{"formula": "gas-phase reaction PCl3 → PCl2 + Cl", "xc": "CCSD(T)//PBE0-D3(BJ)", "bond dissociation enthalpy, ΔH_298 [kJ/mol]": 310.7}
{"formula": "gas-phase reaction WCl2(NH2)4 → WCl(NH2)4 + Cl", "xc": "PBE0-D3(BJ)", "bond dissociation enthalpy, ΔH_298 [kJ/mol]": 241.1, "reaction entropy change at 298 K, 1 bar [J/(mol K)]": 151}
{"formula": "the gas-phase reaction AlMe2(tBu) → AlMe2 + tBu", "xc": "PBE0-D3(BJ)", "remark": "not checked against measurements", "bond dissociation enthalpy, ΔH_298 [kJ/mol]": 266.9, "reaction entropy change at 298 K, 1 bar [J/(mol K)]": 173}
{"formula": "gas-phase reaction Co(guan)3 → Co(guan)2 + guan", "case": "guan: N,N'-diisopropyl-2-dimethylamidoguanidinato", "xc": "r²SCAN-D4//PBE0-D3(BJ)", "remark": "not checked against measurements; the functionals disagree widely; a ground state's spin is unsure", "bond dissociation enthalpy, ΔH_298 [kJ/mol]": 156.4}
{"formula": "gas-phase reaction Ti(MeCp)Cl3 → Ti(MeCp)Cl2 + Cl", "xc": "ωB97M-V//PBE0-D3(BJ)", "bond dissociation enthalpy, ΔH_298 [kJ/mol]": 333.9, "ΔrG (298 K, 1 bar) [kJ/mol]": 289, "ΔrG (500 K, 1 bar) [kJ/mol]": 259, "ΔrG (700 K, 1 bar) [kJ/mol]": 230}
{"formula": "gas-phase reaction Cu(dmamp) → Cu + dmamp", "case": "dmamp: 1-dimethylamino-2-methyl-2-propoxo", "xc": "ωB97M(2)//PBE0-D3(BJ)", "remark": "not checked against measurements", "bond dissociation enthalpy, ΔH_298 [kJ/mol]": 327.3}
{"formula": "the gas-phase reaction Fe(nacnac)3 → Fe(nacnac)2 + nacnac", "case": "nacnac: N,N'-dimethyl-2,4-pentanediiminato", "xc": "ωB97M(2)//PBE0-D3(BJ)", "remark": "not checked against measurements; the functionals disagree widely; far from the other functionals; a ground state's spin is unsure", "bond dissociation enthalpy, ΔH_298 [kJ/mol]": 244.8}
{"formula": "gas-phase reaction Si(OMe)3(acac) → Si(OMe)2(acac) + OMe", "case": "acac: acetylacetonato", "xc": "r²SCAN-D4//PBE0-D3(BJ)", "remark": "not checked against measurements", "bond dissociation enthalpy, ΔH_298 [kJ/mol]": 270.2}
{"formula": "gas-phase reaction SrBr2 → SrBr + Br", "xc": "CCSD(T)//PBE0-D3(BJ)", "remark": "not checked against measurements", "bond dissociation enthalpy, ΔH_298 [kJ/mol]": 414.4}
{"formula": "gas-phase reaction Rh(acac)(C2H4)2 → Rh(acac)(C2H4) + C2H4", "case": "acac: acetylacetonato", "xc": "PBE0-D3(BJ)", "remark": "not checked against measurements", "bond dissociation enthalpy, ΔH_298 [kJ/mol]": 175.7, "reaction entropy change at 298 K, 1 bar [J/(mol K)]": 181}
{"formula": "gas-phase reaction IrCp(C4H6) → IrCp + butadiene", "case": "C4H6: butadiene", "xc": "PBE0-D3(BJ)", "remark": "not checked against measurements", "bond dissociation enthalpy, ΔH_298 [kJ/mol]": 462.7, "reaction entropy change at 298 K, 1 bar [J/(mol K)]": 211}
{"formula": "gas-phase reaction IrCp(C2H4)(CO) → IrCp(C2H4) + CO", "xc": "ωB97M(2)//PBE0-D3(BJ)", "remark": "not checked against measurements", "bond dissociation enthalpy, ΔH_298 [kJ/mol]": 257.4}